Computed values

crystal  system  method  remark  result
hydrogenated amorphous silicon, with 10% H (modelled as H12Si108)  reaction Si-H + H2 → Si-H + H2 of one molecule with one Si-H bond, mean over 3 typical bonds  r²SCAN+rVV10  this method missed its lab check on reaction energies; a learned potential made the glass; some cells of the glass have a lower form; an exchange, so it measures only a rearrangement of the glass  reaction energy (relative to the gas-phase molecule and pristine glass, by-product in the gas phase, negative if exothermic) 0.00 eV
dissociation of adsorbed CHCO into adsorbed CHC and O on Mo(321)  -  r²SCAN+rVV10//rev-vdW-DF2  not checked against measurements  Δ_rE for separately adsorbed species -1.82 eV
clean Ru(0001)  reaction Ta(NMe2)5 → Ta(NMe2)4* + NMe2* (Ta(NMe2)5 = pentakis(dimethylamido)tantalum) at a full inhibitor layer of bis(dimethylamino)dimethylsilane (bound by SiMe2(NMe2)2 → SiC6H17N2* + ½ H2; 1.9 per nm²), simulation cell cross-section 1.57 nm²  rev-vdW-DF2//r²SCAN+rVV10  not checked against measurements; a product has no bond to the surface, and might desorb; the inhibitors move aside, over an unknown barrier  ΔE_rxn (separated reactants → adsorbed products) 0.97 eV
the reaction CH3CCH* → CH2CCH* + H* on Al-terminated RuAl(100)  -  rev-vdW-DF2  not checked against measurements; the program warned about an electronic state  Δ_rE for separately adsorbed species 0.07 eV
the reaction Al(N(CH3)2)2(Cp)* → Al(N(CH3)2)2* + (Cp)* on Al-terminated Al3Ti(110)  -  rev-vdW-DF2  this method puts whole depositions too far uphill  Δ_rE for separately adsorbed species -0.22 eV
the reaction cyclo[CH2CH2CH2CH2CH2]* → cyclo[CH2CH2CH2CH2CH]* + H* on Al/Co-terminated CoAl(110)  -  r²SCAN+rVV10//rev-vdW-DF2  not checked against measurements; the slab's lower magnetic state isn't used  Δ_rE for separately adsorbed species -0.30 eV
the reaction NiCl* + H* → Ni* + HCl* on Al/Ni-terminated NiAl(110)  -  optB88-vdW//rev-vdW-DF2  this method puts whole depositions too far uphill  Δ_rE for separately adsorbed species 1.49 eV
bare W(110)  reaction Mo(cht)(CO)3 → C10H7MoO3* + H* (by C-H scission; Mo(cht)(CO)3 = tricarbonyl(cycloheptatriene)molybdenum) at a full inhibitor layer of acetylacetone (enol) (bound by Hacac → C5H7O2* + ½ H2; 2.7 per nm²), 1.48 nm² cell  optB88-vdW//r²SCAN+rVV10  not checked against measurements; a product has no bond to the surface, and might desorb  ΔE_rxn (separated reactants → adsorbed products) -0.29 eV
the reaction Al(CH3)2* → Al(CH3)* + CH3* on Al/Sc-terminated Al3Sc(111)  -  optB88-vdW//rev-vdW-DF2  this method puts whole depositions too far uphill  Δ_rE for separately adsorbed species 0.08 eV
reaction Ni(CH3N(CH3)CH2C(CH3)O)(dmap)* → Ni(dmap)* + CH3N(CH3)CH2C(CH3)O* on Ni(111)  dmap: 1-dimethylamino-2-propoxide  RPBE//rev-vdW-DF2  this method puts whole depositions too far uphill  Δ_rE for separately adsorbed species -0.53 eV
HCO* → CO* + H* on the Si/Ti-terminated C54-TiSi2(131) surface (lattice parameters a < b < c)  -  optB88-vdW//rev-vdW-DF2  not checked against measurements  Δ_rE for separately adsorbed species 0.27 eV
Ta(CH3O)3N* + H* → Ta(CH3O)2N* + CH3OH* on the N-terminated ε-TaN(10-11) surface  -  rev-vdW-DF2  this method puts whole depositions too far uphill  Δ_rE for separately adsorbed species 1.07 eV
step from cyclo[C(CH2)CHCHCHCH]* and O* (initial state) to cyclo[C(CH)CHCHCHCH]* and OH* (final state) on the Ir(211) facet  -  r²SCAN+rVV10//rev-vdW-DF2  not checked against measurements  Δ_rE for separately adsorbed species 0.37 eV
clean Co(0001)  reaction C4H9S* + H2O → BuSH + OH* at a full inhibitor layer of butanethiol (bound by BuSH → C4H9S* + ½ H2; 6.1 per nm²), simulation cell cross-section 1.47 nm²  r²SCAN+rVV10  this method missed its lab check on layers' densities and losses  ΔE_rxn (separated reactants → adsorbed products) 0.99 eV; energy of the separated products relative to the separated reactants 1.96 eV; desorption energy E_des of the gas-phase product 0.97 eV
2×1 reconstruction of the clean Ge(001) surface  reaction C (adatom) + Ge (top layer) → C (top layer) + Ge (adatom) (an adatom's exchange into the top layer), periodic surface cell, 2.56 nm²  r²SCAN+rVV10  not checked against measurements  energy change of the reaction -0.79 eV
reaction Ti(N(CH3)2)2Cp(NH)* → Ti(N(CH3)2)2(Cp)* + NH* on N/Ti-terminated TiN(100)  -  optB88-vdW//rev-vdW-DF2  this method puts whole depositions too far uphill  Δ_rE for separately adsorbed species 0.76 eV
the reaction H2O* + O* → 2 OH* on Cu(111)  -  r²SCAN+rVV10//rev-vdW-DF2  not checked against measurements  Δ_rE for separately adsorbed species -0.78 eV
the reaction SiBrN(CH3)2* → N(CH3)2* + SiBr* on Si-terminated TaSi2(10-12)  -  rev-vdW-DF2  not checked against measurements  Δ_rE for separately adsorbed species -0.21 eV
Si27C18O45H54 model of organosilicate glass (SiCOH) with a methyl-to-silicon ratio of 2:3  reaction Si-O + H2S → Si-SH + H-O of one molecule with one Si-O bond, for one reaction site picked to give a low-energy product, where O joining 2 Si at 134° is displaced from Si bonded to 3 O and 1 C, breaking a 1.64 Å bond  r²SCAN on r²SCAN+rVV10 geometries  the same calculation in r2SCAN+rVV10 missed its lab check on reaction energies; the glass is a bond-switching model; includes a lasting rearrangement of the glass  reaction energy relative to the gas-phase molecule and the pristine glass (negative = exothermic) 0.48 eV
dissociation of adsorbed CH3CHCH into adsorbed CH3CCH and H on Rh(111)  -  optB88-vdW//rev-vdW-DF2  not checked against measurements  Δ_rE for separately adsorbed species -0.41 eV
F-terminated Si(110) with one F per top-layer Si atom  etch step (*Si)SiF3 + F(g) → *Si• + SiF4(g) (F• breaking the last Si-Si back bond; once the site has reacted with 2 F2), 1.25 nm^2 surface supercell  HSE06-D3(BJ)//r²SCAN+rVV10  not checked against measurements  net reaction energy including product desorption, relative to the separated reactants -5.27 eV; ΔE from separated reactants to adsorbed products, prior to desorption -5.53 eV; desorption energy of the product molecule 0.26 eV
NH2/OH/NH-terminated amorphous Si2N2O (1.7, 3.4 and 3.4 groups/nm², respectively)  reaction O-H* + HfCp(NMe2)3 → O-Hf(NMe2)3* + CpH (HfCp(NMe2)3 = (cyclopentadienyl)tris(dimethylamido)hafnium), simulation cell cross-section 1.18 nm²  HSE06-D3(BJ)//r²SCAN+rVV10  not checked against measurements; its edge-sharing tetrahedra may be unusually reactive; one patch of a glass that a learned potential made; the gaseous product is hardly bound there; the slab has a lower form  ΔE_rxn (separated reactants → adsorbed products) -0.54 eV
amorphous SiO2 with 1.4 free OH per nm²  etch step (*O)3Si(OH) + H2O(g) → (*O)2Si(OH)2 + *OH (H2O breaking the Si-O back bond), at the Si that starts bonded to O at 1.62, O at 1.64, O at 1.64 and O at 1.66 Å, whose 1.66 Å bond breaks, 1.45 nm² cell  HSE06-D3(BJ)//r²SCAN+rVV10 with a ωB97M-V cluster correction  not checked against measurements; one patch of a glass that a learned potential made; one site of one small amorphous model; other bonds change too; the surface is metastable, as it has a lower form  energy change on forming the product from the separated reactants -1.91 eV
the reaction SiCl3* → SiCl2* + Cl* on Si-terminated NiSi2(111)  -  optB88-vdW//rev-vdW-DF2  not checked against measurements  Δ_rE for separately adsorbed species 0.09 eV
amorphous TiO2 with 4.1 OH per 100 Å² of surface  reaction O-H* + Ru(EtCp)2 → O-Ru(EtCp)* + EtCpH (Ru(EtCp)2 = bis(ethylcyclopentadienyl)ruthenium) at a full inhibitor layer of 3-hexyne (bound by hexyne + H* → C6H11*; 2.7 per nm²), simulation cell cross-section 1.46 nm²  optB88-vdW//r²SCAN+rVV10  not checked against measurements; one patch of a glass that a learned potential made  ΔE_rxn (separated reactants → adsorbed products) 1.82 eV
otherwise clean Si0.75Ge0.25(001)-2×1  reaction Cl* + H* → HCl(g) (recombinative desorption) at neighbouring atoms of two dimers in one row (Si-Cl and Si-H), periodic surface cell, 2.41 nm²  HSE06-D3(BJ)//r²SCAN+rVV10  not checked against measurements; one random arrangement of the alloy  reaction energy including product desorption 2.56 eV
the reaction H2O* + O* → 2 OH* on Si-terminated IrSi(011) (axes b < a < c)  -  r²SCAN+rVV10//rev-vdW-DF2  not checked against measurements  Δ_rE for separately adsorbed species -2.09 eV
Cu2O(100) with 5.6 bridging OH/nm² (model of native copper oxide)  reaction [C2H5O]* + HfCl4 → Cl* + [C2H5O]HfCl3 at a full inhibitor layer of ethanol (bound by EtOH + OH* → C2H5O* + H2O; 5.6 per nm²), less one molecule per cell,, simulation cell cross-section 1.43 nm²  optB88-vdW//r²SCAN+rVV10  not checked against measurements; in the adsorbed product the ligand only bridges to the surface; other bonds change too  ΔE_rxn (separated reactants → adsorbed products) -0.62 eV
SiBCN glass (H atomic fraction 8%, model stoichiometry Si28B24N54C8H10)  reaction Si-N + H2O → Si-OH + H-N of one molecule with one Si-N bond, attack on the Si of an SiN4 unit at one 1.84 Å bond chosen for a low saddle point, leaving N shared by 3 Si at 108° and 129° to that bond  rev-vdW-DF2 on r²SCAN+rVV10 geometries  the same calculation in r2SCAN+rVV10 missed its lab check on reaction energies; the glass is a bond-switching model; this glass's gap and easiest reactions may be those of defects  reaction energy relative to the gas-phase molecule and the pristine glass (negative = exothermic) -1.81 eV
amorphous HfO2 with 6.7 OH per 100 Å² of surface  reaction [C5H7O2]* + Hf(NMe2)4 → NMe2* + [C5H7O2]Hf(NMe2)3* (Hf(NMe2)4 = tetrakis(dimethylamido)hafnium) at a full inhibitor layer of acetylacetone (enol) (bound by Hacac + OH* → C5H7O2* + H2O; 3.3 per nm²), less one molecule per cell,, simulation cell cross-section 1.19 nm²  HSE06-D3(BJ)//r²SCAN+rVV10  not checked against measurements; one patch of a glass that a learned potential made; other bonds change too  ΔE_rxn (separated reactants → adsorbed products) -0.20 eV
fragmentation CH2CH(a) → CH2(a) + CH(a) on (210)-oriented TiSi with silicon termination (axis convention b < c < a)  -  rev-vdW-DF2  not checked against measurements  Δ_rE for separately adsorbed species 0.16 eV
clean Si(001)-2×1, strained by +3.0% in its plane  reaction Ga (second layer) + Si (top layer) → Ga (top layer) + Si (second layer) (direct exchange between the top two layers; the two bonded atoms swap places directly, with no adatom or vacancy to help), 2.51 nm² cell  HSE06-D3(BJ)//r²SCAN+rVV10  not checked against measurements; a bare dimer is flat rather than buckled in some state; its electronic state is in doubt; on this stretched face a flat dimer may be lower; other bonds change too  energy change of the reaction -0.53 eV